Within r2SCAN+rVV10, Hf(CN2)2 [Pbcn, no. 60] is found to have a crystal density of 4.08 g/cc, an energy above the convex hull of competing phases of 47 meV atom⁻¹ and a cohesive energy E_c of 6.54 eV per atom.

Ag3Cu3P2S8 [P1, no. 1] was studied in r2SCAN, where its crystal density equals 4.50 g/cc, its energy above the convex hull of competing phases equals 6 meV atom⁻¹ and its cohesive energy E_c equals 3.48 eV per atom.

ordered Cd0.5Zn0.5Se [R3m, no. 160] was studied in r2SCAN+rVV10, where its crystal density equals 5.51 g/cc, its energy above the convex hull of competing phases equals 27 meV atom⁻¹ and its cohesive energy E_c equals 2.85 eV per atom.

YBiO3 [R3c, no. 161] was studied in r2SCAN+rVV10, where its crystal density equals 7.41 g/cc, its energy above the convex hull of competing phases equals 62 meV atom⁻¹ and its cohesive energy E_c equals 5.68 eV per atom.

Within r2SCAN, Ti3Zn2In2 [Cmmm, no. 65] is found to have a crystal density of 6.70 g/cc, an energy above the convex hull of competing phases of 86 meV atom⁻¹, a cohesive energy E_c of 3.31 eV per atom and a Fermi-level density of states of 0.55 per eV per atom.

Within vdW-DF3-opt2, PbTe2 [P-3m1, no. 164] is found to have a crystal density of 7.74 g/cc, an energy above the convex hull of competing phases of 183 meV atom⁻¹ and a Fermi-level density of states of 0.75 per eV per atom.

SrCu3As2 [C2/m] was studied in r2SCAN+rVV10, where its crystal density equals 6.74 g/cc, its cohesive energy E_c equals 3.92 eV per atom and its Fermi-level density of states equals 0.27 per eV per atom.

Within PBE0, Zr8Si7O28(AsO4) [I-4] is found to have a crystal density of 5.28 g/cc and an energy above the convex hull of competing phases of 116 meV atom⁻¹.

Cu3TiSe4 [P-43m, no. 215] was studied in r2SCAN, where its crystal density equals 5.17 g/cc, its energy above the convex hull of competing phases equals -18 meV atom⁻¹, its cohesive energy E_c equals 3.95 eV per atom and its Fermi-level density of states equals 1.10 per eV per atom.

Within r2SCAN, Gd2Ni2Al [Immm, no. 71] is found to have a crystal density of 8.05 g/cc, an energy above the convex hull of competing phases of -7 meV atom⁻¹, a cohesive energy E_c of 4.65 eV per atom and a Fermi-level density of states of 0.71 per eV per atom.

Within r2SCAN, Cu6InO8 [Fm-3m] is found to have a crystal density of 5.42 g/cc, an energy above the convex hull of competing phases of 15 meV atom⁻¹, a cohesive energy E_c of 4.15 eV per atom and a Fermi-level density of states of 0.15 per eV per atom.

BaAu2S2 [I4_1/amd, no. 141] was studied in r2SCAN+rVV10, where its crystal density equals 7.50 g/cc, its energy above the convex hull of competing phases equals -43 meV atom⁻¹ and its cohesive energy E_c equals 4.24 eV per atom.

LaGaTe2 [P2_1/m, no. 11] was studied in r2SCAN+rVV10, where its crystal density equals 6.56 g/cc, its energy above the convex hull of competing phases equals 23 meV atom⁻¹ and its cohesive energy E_c equals 4.33 eV per atom.

Within r2SCAN, Ti5NbC5 [C2/m, no. 12] is found to have a crystal density of 5.25 g/cc, an energy above the convex hull of competing phases of 32 meV atom⁻¹, a cohesive energy E_c of 7.08 eV per atom and a Fermi-level density of states of 0.34 per eV per atom.

brown phase BaNd2CuO5 was studied in r2SCAN, where its crystal density equals 7.19 g/cc and its energy above the convex hull of competing phases equals -25 meV atom⁻¹.

Nb3Te2 [I4/mmm, no. 139] (NSP calculation) was studied in r2SCAN+rVV10, where its crystal density equals 7.86 g/cc, its cohesive energy E_c equals 5.48 eV per atom and its Fermi-level density of states equals 0.509 per eV per atom.

Within r2SCAN+rVV10, Ce2Ag5CdTe6 [P1, no. 1] is found to have a crystal density of 6.98 g/cc, an energy above the convex hull of competing phases of 115 meV atom⁻¹ and a cohesive energy E_c of 3.55 eV per atom.

Within r2SCAN, K3Eu(PO4)2 [P2_1/m, no. 11] is found to have a crystal density of 3.84 g/cc, an energy above the convex hull of competing phases of -57 meV atom⁻¹ and a cohesive energy E_c of 5.14 eV per atom.

Within r2SCAN, TiSnS2 [R-3m, no. 166] is found to have a crystal density of 4.50 g/cc, an energy above the convex hull of competing phases of 34 meV atom⁻¹ and a Fermi-level density of states of 0.58 per eV per atom.

Within r2SCAN, Ba3VO6 [Cmc2_1, no. 36] is found to have a crystal density of 4.69 g/cc, an energy above the convex hull of competing phases of 99 meV atom⁻¹ and a cohesive energy E_c of 5.59 eV per atom.

Zr35Ti36TaAl36 [R-3m, no. 166] (NSP calculation) was studied in r2SCAN, where its crystal density equals 5.05 g/cc, its cohesive energy E_c equals 5.04 eV per atom and its Fermi-level density of states equals 0.898 per eV per atom.

Within r2SCAN, LiLuCl4 [P2/c, no. 13] is found to have a crystal density of 3.72 g/cc, an energy above the convex hull of competing phases of 12 meV atom⁻¹ and a cohesive energy E_c of 4.24 eV per atom.

Within r2SCAN, BaSrLa4Be2O10 [P21] is found to have a crystal density of 6.48 g/cc, an energy above the convex hull of competing phases of 31 meV atom⁻¹ and a cohesive energy E_c of 6.45 eV per atom.

cubic LaTiO3 was studied in r2SCAN, where its crystal density equals 6.41 g/cc, its energy above the convex hull of competing phases equals 42 meV atom⁻¹, its cohesive energy E_c equals 6.91 eV per atom and its Fermi-level density of states equals 0.41 per eV per atom.

Within r2SCAN, NaBa3BiO6 [R-3c, no. 167] is found to have a crystal density of 6.45 g/cc, an energy above the convex hull of competing phases of -104 meV atom⁻¹ and a cohesive energy E_c of 4.70 eV per atom.

As measured, Cu2ZnGeS4 (orthorhombic, Pmn21) has a density of 4.34 g/cm³ (experimental density). Within r2SCAN+rVV10, wurtzite-kesterite Cu2ZnGeS4 is found to have a crystal density of 4.46 g/cc, an energy above the convex hull of competing phases of -3 meV atom⁻¹ and a cohesive energy E_c of 3.85 eV per atom.

Ba2HoCl7 [P21/c] was studied in r2SCAN, where its crystal density equals 4.07 g/cc and its energy above the convex hull of competing phases equals -16 meV atom⁻¹.

Cu6FeTiSe8 [P-42m] was studied in r2SCAN, where its crystal density equals 5.33 g/cc, its energy above the convex hull of competing phases equals -2 meV atom⁻¹, its cohesive energy E_c equals 3.78 eV per atom and its Fermi-level density of states equals 0.44 per eV per atom.

In experiments on SrY2O4 (Pnma), the density is 5.28 g/cm³ (polycrystal, 298 K, 98.8% dense, geometric measurement). CaFe2O4-type SrY2O4 was studied in r2SCAN, where its crystal density equals 5.34 g/cc, its energy above the convex hull of competing phases equals -11 meV atom⁻¹ and its cohesive energy E_c equals 6.67 eV per atom.

LaPd2Al10 [Fmmm, no. 69] was studied in MS2, where its crystal density equals 4.64 g/cc and its Fermi-level density of states equals 0.38 per eV per atom.

Measurements on La2S3 (Pnma) find a density of 5 g/cm³ (orthorhombic). Measurements on La2S3 (phase not stated) find a cohesive energy of 6.04 eV per atom (heats of formation). Within r2SCAN, La2S3 [Pnma, no. 62] is found to have a crystal density of 4.90 g/cc, an energy above the convex hull of competing phases of 5 meV atom⁻¹ and a cohesive energy E_c of 5.86 eV per atom.

Hf3Pd12Hg [P4/mmm, no. 123] was studied in r2SCAN, where its crystal density equals 13.14 g/cc, its energy above the convex hull of competing phases equals -2 meV atom⁻¹, its cohesive energy E_c equals 5.03 eV per atom and its Fermi-level density of states equals 0.20 per eV per atom.